Computed values

Q: What does r2SCAN give for the In2AlSb3(100) surface [I-4m2] (slab thickness = 6.8 Å)?
A: The γ_surf is 0.54 J m⁻².

Q: What does PBEsol give for the PrNi2B2C(100) surface [I4/mmm] (slab thickness = 7.2 Å)?
A: The γ_surf is 2.18 J m⁻².

Q: What does PBEsol give for the (100) surface of MgGeO3 [C2/m] (18.5 Å film)?
A: The γ_surf is 0.36 J m⁻².

Task: estimate the PET-OMAD-S (machine-learned potential) result for the GaAlPAs(11-20) surface [P3m1] (slab thickness = 5.9 Å).
Answer: γ_surf 0.78 J m⁻²